DFT results

Fe2Co3 intermetallic (R-3m); DFT-r2SCAN; E_f: -0.10 eV atom⁻¹
Li7Ni2N3 (lithium nickel nitride) (P6/mmm); DFT-r2SCAN; maximum local magnetic moment: 0.70 Bohr magnetons; μ0M: 0.00 T; E(lowest non-FM order) − E(FM): -24 meV per magnetic atom
Hg2Pd3VSe6 (mercury palladium vanadium selenide) (P-3m1); DFT-r2SCAN; ρ: 8.18 g cm⁻³; energy above the convex hull of competing phases: 27 meV per atom; atomization energy per atom: 3.22 eV atom⁻¹; electronic density of states at the Fermi level N(EF): 0.23 per eV per atom
CsLuTe2 (P63/mmc); DFT-HSE06; calculated band gap Eg: 1.98 eV
La3Yb2Sb3As (P6_3/mcm); DFT-r2SCAN; calculated band gap Eg: 0.00 eV
LiGaSnSe4 (lithium gallium tin selenide) (I-4); DFT-r2SCAN; optical dielectric constant calculated with r2SCAN: 6.17
La3V2N6 (lanthanum vanadium nitride) (I4/mmm); the RPA on formation and cohesion (on PBEsol's orbitals); RPA energy of formation ΔEf: -1.28 eV atom⁻¹
TlZrS2 (thallium zirconium sulfide) (P6_3/mmc); DFT-r2SCAN; average volume per atom: 24.2 Å3/atom
MnIn2Cl4 (manganese indium chloride) (I4/mmm); r2SCAN+U+rVV10; average volume per atom: 27.5 Å3/atom
LiTaIrIn (F-43m); DFT-r2SCAN; average volume per atom: 15.8 Å3/atom
NbZn intermetallic (P4/mmm), (101) surface; DFT-r2SCAN; work function Φ: 4.53 eV
Ba2La2Mn4O11 (Cmmm); r2SCAN+U; maximum local magnetic moment: 3.31 Bohr magnetons; μ0M: 0.00 T; E(lowest non-FM order) − E(FM): -9 meV per magnetic atom
NaScAs2O7 (C2); DFT-HSE06; calculated band gap Eg: 5.87 eV
BaGdCl5 (barium gadolinium chloride) (C2/c); r2SCAN+rVV10; calculated band gap Eg: 3.39 eV
RbRhF4 (C2/c); DFT-r2SCAN; ρ: 4.87 g cm⁻³; atomization energy per atom: 3.89 eV atom⁻¹
NaBaUTe3 (sodium barium uranium telluride) (C2/m); DFT-PBE; net magnetization: 0.00 μ_B/atom
SrPdF4 (strontium palladium fluoride) (P4_2/mmc); DFT-HSE06; calculated smallest direct gap: 2.53 eV
Cs2CdCl4 (C2/m); DFT-PBE; ρ: 3.07 g cm⁻³; energy above the convex hull of competing phases: -9 meV per atom; atomization energy per atom: 2.81 eV atom⁻¹
PdPtF6 (palladium platinum fluoride) (R-3); DFT-PBE; net magnetization: 0.25 μ_B/atom; vs expt.: saturation moment per atom = 0.212 μB (LiSbF6 type, 4.2 K, magnetization vs 1/H)
RbLa3O4F2 (P-3m1); DFT-HSE06; average volume per atom: 18.0 Å3/atom
SrGeOSe2 (P2_12_12_1); HSE06+D3; calculated smallest direct gap: 3.46 eV; ρ: 4.77 g cm⁻³; vs expt.: band gap = 3.16 eV (orthorhombic), density = 4.6 g/cm³ (orthorhombic, calculated from X-ray cell)
Cs2MnSnTe4 (cesium manganese tin telluride) (I-42m); DFT-PBE; maximum local magnetic moment: 4.26 Bohr magnetons; μ0M: 0.00 T; E(lowest non-FM order) − E(FM): -21 meV per magnetic atom
Cr5O9Cl6 (Pm); r2SCAN+rVV10; E_f: -1.63 eV atom⁻¹
Na3NiO3 (sodium nickel oxide) (Cc); DFT-r2SCAN; average volume per atom: 13.5 Å3/atom
K2Be2Ir2O9 (P-3m1); DFT-r2SCAN; net magnetization: 0.00 μ_B/atom
CsSrI3 (cesium strontium iodide) (Cmcm); r2SCAN+rVV10; K0: 16 GPa
CdSnO3 (Pnma); DFT-r2SCAN; E_f: -1.64 eV atom⁻¹
YZrN (yttrium zirconium nitride) (R-3m), no spin; rev-vdW-DF2; ρ: 5.92 g cm⁻³; electronic density of states at the Fermi level N(EF): 0.819 per eV per atom
SrCaCu intermetallic (P2_1/m); DFT-r2SCAN; net magnetization: 0.00 μ_B/atom
YHBr2 (P6_3/mmc); diffusion Monte Carlo on cohesion (with LDA's fixed nodes); DMC cohesive energy: 4.16 eV atom⁻¹
CaMg3I8 (calcium magnesium iodide) (P-3m1); r2SCAN+rVV10; ρ: 4.39 g cm⁻³; energy above the convex hull of competing phases: 10 meV per atom; atomization energy per atom: 2.98 eV atom⁻¹
CoOsBe intermetallic (Imma); DFT-r2SCAN; E_f: -0.09 eV atom⁻¹